DD-RSH-CAM predicts that C substituting for Hf in HZO (HfZrO$_{4}$) (#65) has a nearest-neighbour distance d$_{NN}$ of C (neighbour: O), charge +4 of 1.26 Å, a Δr(C) from the lattice site, q = +4 of 1.26 Å, a nearest-neighbour distance d$_{NN}$ of C (neighbour: O), charge +1 of 1.27 Å, a Δr(C) from the lattice site, q = +1 of 1.23 Å, a nearest-neighbour distance d$_{NN}$ of C (neighbour: O), charge 0 of 1.28 Å and a Δr(C) from the lattice site, q = 0 of 1.23 Å.